Task: estimate the optB88-vdW//rev-vdW-DF2 result for the reaction Al(CH3CH(CH2)CH3)(EtCp)* → Al(CH3CH(CH2)CH3)* + (EtCp)* on Al-terminated NiAl(100) (remark: this method puts whole depositions too far uphill; an adsorbate's ring lies on the surface, and has nearly left its metal).
Answer: reaction energy E$_{rxn}$, non-interacting separate adsorbates -1.10 eV

Q: What does HSE06-D3(BJ)//r2SCAN+rVV10 give for the reaction O-Zr(NMe2)(OH)2* + H2O → O-Zr(OH)3* + HNMe2 (co-reactant's ligand exchange; following O-H* + Zr(NMe2)4 → O-Zr(NMe2)3* + HNMe2 and then O-Zr(NMe2)3* + H2O → O-Zr(NMe2)2(OH)* + HNMe2 and then O-Zr(NMe2)2(OH)* + H2O → O-Zr(NMe2)(OH)2* + HNMe2; the grafted Zr is bonded to one O and one OH of the surface) on α-cristobalite SiO$_2$(101) slab with 4.9 single Si–OH groups per square nanometer of surface (simulation cell of area 1.63 nm²) (remark: not checked against measurements)?
A: The E(pre-reaction complex) − E(surface) − E(gas-phase reactant) is -0.81 eV, the energy of the separated products relative to the separated reactants is -0.49 eV, the relative energy of the adsorbed product state before desorption (separated reactants = 0) is -1.46 eV and the energy cost of releasing the product molecule from the surface into the gas phase is 0.97 eV.

Q: What does HISS give for the point defect C$_\text{O}$ in hexagonal La$_2$O$_3$ (spin state with total moment 1 μB for defect charge +3 and 2 μB for defect charge +2, metastable form of the defect at charge +2) (remark: one charge is never the lowest (negative U); a lower electronic state was found; the carrier changes its orbital on the way; such barriers missed their lab check, and real ones can be far lower)?
A: The Marcus activation energy for electron capture by the defect in charge state +3 is 0.00 eV.

Q: What does r²SCAN give for Ga on Zn's site next to a vacancy of Zn in zinc-blende ZnS in F-43m (in the lowest form on its migration path) (remark: not checked against measurements)?
A: The ΔV$_{rel}$ (q = -1, E$_F$ = E$_V$) is -8.4 Å^3 and the relaxation volume at charge -1, Fermi level at the bottom of the conduction band is -17.8 Å^3.

Q: What does PBEsol on HSE06 geometries give for Zn$_\text{Al}$–N$_\text{O}$ in sapphire (Al$_2$O$_3$) (charge 0, spin 1, about C1 symmetry, nucleus: Al with 5 O at 1.84 to 1.96 Å and 1 N at 1.94 Å, 1.94 Å from the atom with the most spin) (remark: the isotropic part lacks core polarization)?
A: The isotropic component of the aluminum-27 hyperfine interaction is -11.6 MHz and the ²⁷Al dipolar hyperfine coupling b (A$_∥$ = a$_{iso}$ + 2b) is 2.08 MHz.

Task: estimate the RPBE//rev-vdW-DF2 result for Si$_2$H$_6$ adsorbed on the F-precovered Si-terminated C54-TiSi$_2$(111) surface (15.4 F/nm²) (A = 1.36 nm²) (remark: the same calculation in rev-vdW-DF2 missed its lab check on clean surfaces; the surface itself rearranges; the layer rearranges into a lower form than its reference; it may split as it lands; an adsorbed state may be short-lived; the layer has a lower arrangement that the search missed; may include a further rebuilding of the surface; it binds differently on the clean surface).
Answer: change in adsorption energy relative to the clean surface (positive = weaker binding) -0.03 eV

Task: estimate the r2SCAN ΔSCF on r2SCAN+rVV10 geometries result for an N atom (in C8H25N4Sn; bonded to 2 C and Sn) of reacted Sn(NMe2)4 (turned into C8H25N4Sn (with H from the slab, on Hf and O)) on monoclinic HfO$_2$(001) hydroxylated to 7.6 bridged OH groups/nm² (adsorption density 0.95 nm⁻²) (remark: not checked against measurements; other products may be lower).
Answer: nitrogen 1s binding energy minus that of nitrogen bonded to 2 carbon atoms and one tin atom in gaseous Sn(NMe2)4 -0.36 eV, ΔBE_initial(N 1s) vs. N bonded to 2 C and Sn in Sn(NMe2)4(g) 0.49 eV and core-hole screening contribution to the nitrogen 1s shift relative to N bonded to 2 C and Sn in gaseous Sn(NMe2)4 -0.85 eV

Task: estimate the HSE result for interstitial N diffusion in cubic Sc$_2$O$_3$ in Ia-3 (path: the lowest for long-range travel, charge +3) (remark: not checked against measurements).
Answer: activation barrier for hopping 0.60 eV

Task: estimate the rev-vdW-DF2 result for the activated complex for oxygen diffusion into the (110) face of RuAl terminated by aluminum and ruthenium (1.3 O/nm², most stable surface site ↔ most stable subsurface site within the top 2.15 Å).
Answer: O vib. freq. (fixed host, lower of 2 modes ⊥ to path) 326 1/cm and frequency ν of the stiffer of the two O vibrations perpendicular to the diffusion path, host held fixed 545 1/cm

Q: What does harmonic transition-state theory on rev-vdW-DF2 give for the reaction Cu(CF3C(O)CC(CF3)O)(cod)* → Cu(cod)* + CF3C(O)CC(CF3)O* on Cu(111) (cod: 1,5-cyclooctadiene) (remark: this method missed its lab check on barriers; a lower minimum than the products' lies just after the saddle; no saddle, as the path falls straight to the products)?
A: The base-10 logarithm of the per-site reverse rate constant in s⁻¹ at 300 °C and unit coverages is 11.9.

Q: What does DD-RSH-CAM give for the point defect Mn$_\text{W}$ in WO$_3$ in P2$_1$/c?
A: The shortest Mn–O bond length, q = +1 is 1.78 Å, the off-center distance of the Mn dopant, charge state +1 is 0.91 Å, the shortest Mn–O bond length, q = -4 is 1.87 Å, the off-center distance of the Mn dopant, charge state -4 is 0.18 Å, the shortest Mn–O bond length, q = -5 is 1.81 Å and the off-center distance of the Mn dopant, charge state -5 is 0.11 Å.

Q: What does HISS give for substitutional C on the O site near the amorphous Al$_2$O$_3$/bixbyite In$_2$O$_3$(001) interface (at a depth of 0.4 Å in amorphous Al$_2$O$_3$ from interface 1) (remark: one site in one model; shallow levels aren't counted; the defect moves or rebonds away from this site; includes a wider rearrangement of the stack)?
A: The energetically favored charge state for a Fermi energy at the top of the bixbyite In$_2$O$_3$ valence band is 6 e and the most stable charge state for E$_F$ at the bixbyite In$_2$O$_3$ CBM is -2 e.

Task: estimate the rev-vdW-DF2 result for F adatom on Al-terminated Al$_3$Ta(110) at an F precoverage of 17.2 nm⁻² (A = 1.4 nm²) (remark: this method missed its lab check on clean surfaces; the surface itself rearranges; the layer rearranges into a lower form than its reference; the layer has a lower arrangement that the search missed; may include a further rebuilding of the surface; the layer is metastable).
Answer: ΔE$_{ads}$ (negative for stable adsorption) -4.78 eV and change in adsorption energy relative to the clean surface (positive = weaker binding) 0.81 eV

Task: estimate the HSE06 on r2SCAN geometries result for InAs (F-43m) with Pb on 6.25% of the In sites (1.1×10²¹ cm⁻³) (periodic array of neutral dopants, at the undoped r2SCAN+rVV10 lattice, no spin-orbit coupling) (remark: not checked against measurements).
Answer: calculated undoped band-gap energy E$_{g0}$ 0.377 eV

Q: What does GGA-PBEsol give for Ag at the coincidence interface of Cu(111) with Mo(110) (one solute atom per 1.11 nm², matched at 10:8 surface cells, rotated by 5.3°, Mo strained by 0.3% and -1.7%) (remark: not checked against measurements; an idealized interface, with no sites tried inside the Mo)?
A: The minimum segregation energy over all sites, relative to a substitutional site in bulk Cu (negative if bound) is -0.09 eV.

Q: What does r2SCAN on HSE06 geometries give for Y$_\text{Hf}$–F$_\text{O}$ in hafnon (HfSiO$_4$) (charge -1, spin 1/2, about Cs symmetry, nucleus: Si with 4 O at 1.64 to 1.68 Å, 2.89 Å from the atom with the most spin) (remark: this charge is never the stable one; the isotropic part lacks core polarization)?
A: The ²⁹Si Fermi contact term is -28.6 MHz and the anisotropic ²⁹Si hyperfine constant b (A∥ = a + 2b) is -8.13 MHz.

Task: estimate the harmonic transition-state theory on r2SCAN+rVV10//rev-vdW-DF2 result for the reaction MoO2I2* → MoO2I* + I* on Mo(321) precovered with 5.4 Al per nm² (1.11 nm² cell) (remark: the same calculation in rev-vdW-DF2 missed its lab check on clean surfaces' barriers; it may split as it lands; may be too fast, as any rise to the separated fragments isn't counted).
Answer: 200 °C forward rate constant, log10(k/s⁻¹) 10.1, 300 °C forward rate constant, log10(k/s⁻¹) 10.5 and 400 °C forward rate constant, log10(k/s⁻¹) 10.9

Q: What does binary-encounter-Bethe (BEB) theory on G0W0 levels//ωB97X-D3(BJ) give for gaseous GeH2(GeH3) (name: (germyl)dihydridogermanium) (remark: not checked against measurements)?
A: The total EI cross section (10 eV) is 0.297 Å², the total EI cross section (12 eV) is 0.843 Å², the total EI cross section (15 eV) is 2.60 Å², the total EI cross section (20 eV) is 5.21 Å², the total EI cross section (30 eV) is 8.34 Å² and the total EI cross section (50 eV) is 9.90 Å².

Q: What does PBE0-D3(BJ)/SMD//B3LYP-D4 give for aqueous OH⁻ attack breaking the Si-O bond of Si(OSiH$_3$)$_2$(OH)-OH (SiO$_2$ cluster model) (explicit solvation by 3 further H2O, 1 mol dm⁻³ etchant, by an associative mechanism) (remark: this method missed its lab check)?
A: The Gibbs energy of activation at 25 °C taken as the largest increase from the reactants or any preceding minimum is 64.4 kJ/mol and the log10 of the Eyring rate constant per bond (s⁻¹) at 25 °C and 1 M etchant is 1.5.

Task: estimate the ωB97M-V/SMD//B3LYP-D4 result for the second intermediate in the aqueous cleavage of the Si-O bond of Si(C6H5)(OH)2-OSiH3 (a cluster model of a low-k film or a silane's monolayer) by water (3 further explicit waters, in pure water, associative path; at this point: adduct).
Answer: Si(central)–O(leaving) Wiberg index 0.44, IAO-derived charge of the silicon center 1.77 e and IAO partial charge of the leaving oxygen atom -0.97 e

Q: What does HISS give for H$_\text{i}$–Ge$_\text{Si}$ in 4H-SiC in P6$_3$mc (at a cubic (k) Si lattice site, total spin moment 1 μB in the 0 charge state and 0 μB in the -1 charge state) (remark: one charge is never the lowest (negative U); the pair isn't bound at some charges; such values missed their lab check)?
A: The FWHM at 0 K of the luminescence from electron capture by a centre of charge 0 is 0.57 eV and the emission FWHM at 0 K for hole capture in charge state -1 is 0.51 eV.

Task: estimate the r2SCAN molecular dynamics result for a recoiling P atom in GaP in F-43m (bonded to 4 Ga, 144-atom cell at 0 K, kicked about 3° off [111], 68° from pointing at a bonded neighbour, on a line that passes 2.0 Å from the Ga atom 4.0 Å ahead).
Answer: maximum displacement of the primary knock-on atom after a recoil of 6.91 eV 2.09 Å, maximum displacement of the primary knock-on atom after a recoil of 8.29 eV 2.30 Å, maximum displacement of the primary knock-on atom after a recoil of 9.95 eV 2.59 Å, maximum displacement of the primary knock-on atom after a recoil of 10.9 eV 2.87 Å, maximum displacement of the primary knock-on atom after a recoil of 11.9 eV 5.04 Å and maximum displacement of the primary knock-on atom after a recoil of 13.1 eV 5.25 Å

Task: estimate the HSE06 at r2SCAN's lattice result for S$_\text{As}$–N$_\text{As}$ in zinc blende GaAs (charge state +1, Cs symmetry) (remark: the cell may be too small).
Answer: ⟨d(N–Ga)⟩ (defect N, 4 neighbors, 64-site cell, 1 k-point) 2.076 Å and ⟨d(S–Ga)⟩ (defect S, 3 neighbors, 64-site cell, 1 k-point) 2.477 Å

Task: estimate the HSE06 ΔSCF on r2SCAN geometries result for a Ga atom (with a share of the trapped electrons; neighbours O at 1.91, 1.93 and 1.96 Å; nearest metal Zn at 2.37 Å; 2.37 Å from the defect) at an O vacancy holding one H (charge -1; as H on metal; the missing O was bonded to 2 Ga and 1 Zn; nearest metals Zn at 1.8 Å, Ga at 1.8 Å, Ga at 2.4 Å, Ga at 3.0 Å and Ga at 3.2 Å) in amorphous Ga-Zn oxide (Ga:Zn = 2:1) (remark: not checked against measurements; a learned potential made the glass; it may ionize in a larger cell; metals trap two of the electrons; without the cell's charged background, about 0.2 eV higher per unit of positive charge).
Answer: Ga 2p binding energy relative to the average for gallium in the defect-free film -1.19 eV

Task: estimate the HSE result for monoclinic (P21/c) ZrO2 with Eu on 6.25% of the cation sites and compensating vacancies on 1.56% of the O sites (stress-free, one quasi-random Zr30Eu2O63 cell).
Answer: mean strain-clamped static permittivity, electronic plus ionic 19.2, minimum principal value of the static relative permittivity tensor at fixed strain 16.6, intermediate principal value of the clamped static dielectric tensor 19.7 and largest principal static ε$_r$ at constant strain 21.4

Task: estimate the HISS result for a Ge dangling bond (backed by two O and one Ge) near the interface of GeO2 on Ge(001) (model 2) (1.1 Å into the amorphous GeO2 from interface 1, total charge 0, reaction: Ge• + HCl → Ge-Cl + H) (remark: one path at one site in one model; the released atom ends up bonded, not free; may include a change elsewhere in the stack; the start is hardly a minimum; not checked against measurements).
Answer: energy change from the isolated neutral dangling bond and gaseous HCl to the initial state 0.64 eV

Task: estimate the r2SCAN+rVV10 result for SiMe3Cl adsorbed on InP(100)-(2×2), ending in P dimers with one H each (adsorbed without dissociation, 0.72/nm²) (remark: not checked against measurements).
Answer: binding energy to the surface (negative if bound) -0.55 eV

Task: estimate the LAK ΔSCF on r2SCAN geometries result for a Zn atom (neighbours O at 1.98, 2.01 and 2.02 Å; H at 1.63 Å; nearest metal Zn at 2.68 Å; 1.63 Å from the defect) at an O vacancy holding one H (charge +1; as H on metal; the missing O was bonded to 3 Zn; nearest metals Zn at 1.7 Å, Zn at 1.8 Å, Zn at 2.7 Å, Zn at 2.9 Å and Zn at 3.2 Å) in amorphous In-Zn oxide (In:Zn = 1:2) (remark: not checked against measurements; a learned potential made the glass; without the cell's charged background, about 0.2 eV higher per unit of positive charge).
Answer: Zn 2p binding energy relative to the average for zinc in the defect-free film 0.67 eV

Q: What does PBE0-D3(BJ) on r2SCAN+rVV10 geometries give for the reaction Ge-O + HBr → Ge-Br + H-O of one molecule with one Ge-O bond in non-crystalline GeO$_2$ (one bond chosen as representative, 1.76 Å long, coordination 4 O at the attacked Ge and 2 Ge at the leaving O, angle at that O 116°) (remark: the same calculation in r2SCAN+rVV10 missed its lab check on reaction energies; a learned potential made the glass; the attacked bond doesn't fully break)?
A: The Δ$_r$E relative to the infinitely separated molecule and glass, negative if exoergic is 0.59 eV.

Q: What does PBEsol on rescaled r2SCAN geometries give for an unsupported (001) film with a thickness of 1.91 nm, made of RhSi in Pnma (atomic layers: 24, termination: Si on Rh (both surfaces), as-cut outer layer spacing: 0.93 Å)?
A: The density of states at the Fermi level is 0.289 states/(eV atom).

Q: What does HSE give for Ga$_\text{Zr}$–Al$_\text{Zr}$ in baddeleyite (ZrO$_2$) (charge -1, spin 1/2, about C1 symmetry, nucleus: Zr with 7 O at 2.05 to 2.35 Å, 4.89 Å from the atom with the most spin) (remark: this charge is never the stable one; the isotropic part lacks core polarization)?
A: The b(⁹¹Zr) (axial hf coupling, A∥ = a + 2b) is -0.40 MHz.

Q: What does r2SCAN ΔSCF on r2SCAN+rVV10 geometries give for a C atom (in a molecule with no bond to the surface; bonded to 2 O and C) of intact adsorbed tBuCOOH on (0001) face of beta-Si$_3$N$_4$ bearing 6.0 NH$_2$ and 6.0 NH species per square nanometre (adsorption density 0.67 nm⁻²) (remark: not checked against measurements; less sure, as electrons probably drifted into a level that the hole pulls down)?
A: The core-level C 1s binding-energy shift (relative to C bonded to 2 O and C in gaseous tBuCOOH) is -2.12 eV and the final-state (screening) part of the C 1s shift (relative to C bonded to 2 O and C in gaseous tBuCOOH) is -1.15 eV.